{"compound": "SrMg2Ge2", "space_group": "I4/mmm, #139", "method": "r²SCAN", "average Bader charge of Sr [e]": 1.38, "average Bader charge of Mg [e]": 1.49, "average Bader charge of Ge [e]": -2.19}